DFT results

According to DFT-PBEsol, GeCPb6 [Cmm2] (remark: doubtful) has a near-Fermi-level density of states (DOS, window half-width ≈ 0.2 eV) of 0.332 states/eV per atom.
At the r²SCAN+D3(BJ)-ATM level, ScPtCuAl [F-43m] shows a near-Fermi-level density of states (DOS, window half-width ≈ 0.2 eV) of 0.438 states/eV per atom and an average band velocity magnitude at E<sub>F</sub> of 5.919 10⁵ m/s.
At the HISS level, BaZnC<sub>2</sub>O<sub>6</sub> [R-3m, no. 166] shows a computed minimum direct band gap of 6.299 eV.
At the DFT (r2SCAN) level, InSc3N4 [R3m] (+3.6% biaxial strain in the (0001) plane) shows a computed band gap of 2.09 eV.
According to DFT-PBE, ScRh<sub>3</sub>Co<sub>3</sub>Ge<sub>4</sub> [P-6m2, no. 187] has a unit cell dimension a of 7.112 Å and a c lattice constant of 3.594 Å.
At the DFT (r2SCAN) level, LaMnO<sub>3</sub> [R-3, no. 148] (remark: not the ground state) shows a magnetic moment per atom of 0.20 μ_B/atom.
According to DFT (r2SCAN), KNbO<sub>3</sub> [Pm-3m, no. 221] (+3% strain along [001], no Poisson relaxation) has a strong-absorption edge at α = 10 × 10⁴ cm⁻¹ of 2.708 eV, a reflectivity at 589 nm of 21.00 %, a n at 589 nm of 2.692, an extinction coefficient at 589 nm of 0.000 and a n at 193 nm of 1.532. Experimentally, unstrained KNbO3 (Amm2) has a refractive index of 2.2 (single crystal, at 633 nm).
According to HSE06+D3(BJ), C<sub>6</sub>H<sub>8</sub>N<sub>8</sub>S<sub>8</sub> [C2/m, no. 12] (P = 3 GPa) has a near-Fermi-level density of states (DOS, window half-width ≈ 0.4 eV) of 0.106 states/eV per atom.
According to SevenNet-0 (machine-learned potential), Ag<sub>5</sub>BiO<sub>5</sub> [C2/m, no. 12] has a mean atomic volume of 15.1 Å^3/atom.
According to SevenNet-l3i5 (machine-learned potential), Co<sub>2</sub>B [Fddd, no. 70] (remark: without LO-TO splitting) has a maximum zone-center phonon frequency (no LO-TO splitting) of 528 1/cm.
According to DFT (LDA), Ge2SeTe [Pmn21] has a computed minimum direct band gap of 0.624 eV.
According to SCAN+rVV10, SiSb<sub>2</sub>Te<sub>4</sub> [R3m, no. 160] (R3m ordering, 10% unlike pairs) (remark: doubtful: it includes the strain energy of another functional's geometry) has a formation energy from the elements of 0.04 eV atom⁻¹.
According to DFT-PBEsol, Sn<sub>6</sub>Ge<sub>5</sub>C [P3m1, no. 156] has a mean atomic volume of 26.1 Å^3/atom.
At the DFT (r2SCAN) level, Ge<sub>3</sub>Sn<sub>3</sub>Se<sub>5</sub>Te [C2/m, no. 12] shows a formation energy from the elements of -0.21 eV atom⁻¹.
At the hybrid DFT (HSE06) level, MnCoIn [I4mm, no. 107] (remark: doubtful: it includes the strain energy of another functional's geometry) shows a formation energy from the elements of -0.10 eV atom⁻¹.
According to LDA (VWN), ScAl<sub>6</sub>GaN<sub>8</sub> [P3m1, no. 156] has a computed band gap of 2.66 eV.